Formula & Space group & System & Method & Result \\
\hline
monoclinic zirconium dioxide & - & -0.75% (010) biaxial strain & WC & electron effective mass 1.22 m_e \\
SnReSe₄ & P6̄m2, #187 & with the lattice vectors of SnReS₄ & r2SCAN+rVV10 & computed band gap 0.00 eV \\
zinc-blende tungsten mononitride & - & - & SCAN & density of states within about 0.2 eV of the Fermi level 0.891 states/eV per atom; mean Fermi velocity 4.823 10⁵ m/s \\
CuAsPCl & P3m1, #156 & - & MACE-MPA-0+D3(BJ) (machine-learned potential) & formation energy -0.21 eV/atom \\
magnesium thioaluminate & - & 2D form & GGA-PBEsol & mean in-plane Young's modulus of the sheet 109.5 N/m \\
Ga3AlN4 & Pm & - & GGA-PBEsol & hole mass (harmonic mean over directions) 0.572 m_e \\
boron antimonide & - & 2D form & PBE+D3(BJ) & computed smallest direct gap 0.324 eV \\
MgZn₅O₆ & Cm, #8 & - & DFT-LDA & computed band gap 1.05 eV \\